GaBAs2 [P3m1, no. 156], neutral Ga vacancy (site 1 of 3), 48-site supercell | r²SCAN | mean outward shift of the defect site's first shell of neighbours -0.238 Å | largest shift of a host atom 0.304 Å
Ba2MgAu4Zn3 [P-4m2, no. 115], neutral Ba vacancy, 30-site supercell, all Δμ = 0 relative to the elemental phases | r2SCAN+D3(BJ) | formation energy 3.24 eV
Pd6InSb [P-6m2, no. 187], substitutional Ga impurity at the In site, 1 out of 6 | r²SCAN | density of states within about 0.4 eV of the Fermi level 0.422 states/eV per atom
Ta2MoSi2 [P4/mbm], Al substituting for Si, 1 in 12 | HSE06 | substitution energy 0.83 eV
Co7Pd2Ni5 [P3m1, no. 156] | r²SCAN (remark: doubtful: it includes the strain energy of another functional's geometry) | formation energy 0.07 eV per atom
KAuCl4(001) surface [P2_1/c, no. 14], 6.0 Å thick layer | HSE03 (remark: doubtful: it includes the strain energy of another functional's geometry) | surface energy 0.07 J/m²
Sc8Te3S5Se2 [P1, no. 1] | PBEsol | formation energy -1.70 eV per atom
Y6RuRh5 [Cmmm, no. 65] | PBEsol | bulk modulus 123 GPa
Sc3GaN4 [C2/c, no. 15] | PBEsol | hole mass (harmonic mean over directions) 0.484 m_e
Mo4Cr3(100) surface [I4/mmm, no. 139], 4.5 Å thick layer | r²SCAN | mean distance to the nearest neighbour 2.390 Å | distance between the film's outermost nuclei 2.971 Å | shortest distance between two atoms 1.947 Å
Cs2CdTe2 [Ibam] | PBEsol+D3 (remark: doubtful: it includes the strain energy of another functional's geometry) | formation energy -0.94 eV per atom
MgAg2SiSSe3(010) surface [Cm, no. 8], 8.1 Å thick layer | HSE06 | electron affinity 3.88 eV